{"formula": "magnesia", "sg": "Fm3̄m", "case": "nitrogen substituting for oxygen, charge 0, spin 1/2, about D3d symmetry, nucleus: Mg with 5 O at 2.07 to 2.12 Å and 1 N at 2.14 Å, 2.14 Å from the atom with the most spin, mean of 6 alike", "xc": "HSE06", "remark": "the isotropic part lacks core polarization", "²⁵Mg principal hyperfine coupling constant of smallest magnitude [MHz]": 0.56, "²⁵Mg HFC principal component A_ii (middle in magnitude) [MHz]": 0.57, "largest-magnitude ²⁵Mg A-tensor eigenvalue [MHz]": -2.06}